| Formula | Space group | Case | Theory | Remark | Result |
|---|---|---|---|---|---|
| Cs2TiClBr5 | I4mm | (100) surface plane, film thickness 11.2 Å | HISS+SOC | - | ionization potential 7.48 eV |
| LaCoGe3 | I4mm | - | r2SCAN+rVV10+SOC | - | electronic density of states near the Fermi level (within about 0.4 eV) 0.365 states/eV per atom |
| Ga2Al3As3Sb2 | Imm2 | (010) surface, 8.3 Å film | LDA | - | electron affinity χ 4.15 eV |
| Hf3Cu6Ga5 | C2/m | neutral Ga vacancy (8-fold site), 28-atom cell | r²SCAN | - | average displacement of first-nearest-neighbor atoms away from the defect site -0.181 Å; max. displacement of host atoms 0.322 Å |
| ScGa3Al2N6 | P-4m2 | neutral Ga-on-Al antisite defect, 48-atom supercell, referenced to the pure elements | PET-OMat-S (machine-learned potential) | - | E_form 1.83 eV |
| Mg2La8In | C2/m | (001) surface, 7.6 Å film | PBEsol | - | γ_surf 0.93 J m-2 |
| Pd5Ag | - | (010) film, ~12 Å thick, outermost Pd replaced by Pt | HSE06 | - | electronic density of states near the Fermi level (within about 0.2 eV) 0.794 states/eV per atom |
| Sr4AuGa | P4/mmm | (110) surface plane, film thickness 10.9 Å | r²SCAN | - | electronic density of states near the Fermi level (within about 0.2 eV) 0.915 states/eV per atom |
| MoNi3 | P63/mmc | neutral missing Mo atom, calculated in a cell of 24 atoms | LDA | - | electronic density of states near the Fermi level (within about 0.4 eV) 0.885 states/eV per atom |
| Cu2Al3 | P-3m1 | substitutional Hf impurity at the Al site (11-fold site), substituted fraction x = 1/27 | HSE06 | - | electronic density of states near the Fermi level (within about 0.4 eV) 0.242 states/eV per atom |
| CaIrGa4 | Pmma | substitutional Ge impurity at the Ga site (next to 2 Ca, 8 Ga and 2 Ir), substituted fraction x = 1/16 | r2SCAN+SOC | - | electronic density of states near the Fermi level (within about 0.4 eV) 0.188 states/eV per atom |
| InSbSe | Pm | sheet, 1 layer | r2SCAN+rVV10 | doubtful | electron affinity χ 3.69 eV |
| Ti2MoAu | Fm-3m | - | PET-OMAD-S (machine-learned potential) | - | V/N 15.6 A^3/atom |
| BaIr2PdGa4 | R-3m | - | WC | doubtful | electronic density of states near the Fermi level (within about 0.4 eV) 0.378 states/eV per atom |
| Sr3SiCl2 | Immm | (100) surface plane, film thickness 12.2 Å | r2SCAN+D3(BJ) | - | γ_surf 0.55 J m-2 |
| SrAu3Sn2 | C2/m | - | PET-MAD-S 1.6 (machine-learned potential) | without LO-TO splitting | highest phonon wavenumber at q = 0 (without LO–TO splitting) 169 1/cm |
| ZrNb2CN2 | P-3m1 | (10-10) surface plane, film thickness 5.5 Å | TM | - | electron work function 4.20 eV |
| ZrTi3Te8 | - | sheet | HSE06 | doubtful | ionization potential 4.94 eV |
| AgAl5 | P-3m1 | - | r2SCAN+SOC | - | V/N 16.1 A^3/atom |
| ordered W0.5Mo0.5Ru3 | P-3m1 | (0001) surface plane, film thickness 8.6 Å | PBEsol | - | γ_surf 2.84 J m-2 |
| Zr4CuP | P4/mcc | substitutional S impurity at the P site, substituted fraction x = 1/4 | r²SCAN | - | substitution energy E_sub -0.13 eV |
| 2H-NbSe2 | P63/mmc | - | r²SCAN | - | electronic density of states near the Fermi level (within about 0.4 eV) 0.706 states/eV per atom |
| Sr2CaPd4Sb3 | C222 | substitutional In impurity at the Pd site (site 2 of 3), substituted fraction x = 1/12 | r²SCAN | - | cell length a 6.477 Å; unit cell dimension b 6.483 Å; c-axis lattice parameter 11.56 Å; mean distance between the dopant and its 4 nearest neighbours 2.866 Å; change in cell volume per atom 1.455 % |
| ZrPt6Zn5 | C2/m | neutral missing Pt atom (next to 4 Pt, 7 Zn and 1 Zr), calculated in a cell of 36 atoms | r2SCAN+SOC | - | electronic density of states near the Fermi level (within about 0.4 eV) 0.273 states/eV per atom |